Crystal; Space group; Case; Functional; Result
InP; F4̄3m; ordered alloy with S substituting for 1 of 8 P atoms, modeled as electrically neutral In₈P₇S in a F4̄3m cell; DFT-PBEsol; mean a-axis lattice parameter in terms of the host cell 5.912 angstrom
GaN; P63mc; ordered alloy with Al on 1 of 2 Ga sites, wurtzite structure, neutral GaAlN2 cell of symmetry P3m1, Al fills whole (0001) planes; DFT-PBEsol; "mean a-axis lattice parameter in terms of the host cell 3.148 angstrom; mean cell parameter c, normalised to the host cell 5.100 angstrom"
Si; Fd-3m; ordered alloy with Sn on 1 of 8 Si sites, neutral Si7Sn cell of symmetry P-43m; DFT-PBEsol; mean a-axis lattice parameter in terms of the host cell 5.570 angstrom
AlN; P6₃mc; ordered alloy with Mg substituting for 1 of 8 Al atoms, hexagonal wurtzite, P3m1-symmetric Al₇MgN₈ simulation cell with no net charge; RPBE; "mean a-axis lattice parameter in terms of the host cell 3.177 angstrom; mean cell parameter c, normalised to the host cell 5.105 angstrom"
GaAs; F4̄3m; ordered alloy with Ge substituting for 1 of 8 Ga atoms, modeled as electrically neutral Ga₇GeAs₈ in a F4̄3m cell; DFT-PBEsol; mean a-axis lattice parameter in terms of the host cell 5.695 angstrom
C; Fd-3m; ordered alloy with Sn on 1 of 16 C sites, neutral C15Sn cell of symmetry F-43m; DFT (r2SCAN); "mean a-axis lattice parameter in terms of the host cell 3.815 angstrom; misfit volume per Sn solute atom with respect to the pure host 20.9 Å^3"